* ordered Ba<sub>0.5</sub>Sr<sub>0.5</sub>TiO<sub>3</sub> (Fm-3m), uniaxial strain ε = +1% along [110]: PBE strain energy per atom 1.011 meV per atom, uniaxial normal stress (compression negative) 2.644 GPa
* Si<sub>2</sub>GeO<sub>6</sub> (C222), +2.4% strain along the [100] axis, no transverse cell relaxation: PBE+D3 strain energy per atom 4.524 meV per atom, uniaxial normal stress (compression negative) 4.106 GPa
* Mo<sub>4</sub>W<sub>3</sub>Al (P2), under +3.6% shear between [010] and [100]: PET-MAD-S 1.6 (machine-learned potential) strain energy per atom 6.359 meV per atom, shear stress 3.650 GPa
* ScGe<sub>2</sub>SbSe<sub>5</sub> (P3m1), +3% strain along the [1-100] axis, no transverse cell relaxation: LDA strain energy per atom 6.659 meV per atom, uniaxial normal stress (compression negative) 2.819 GPa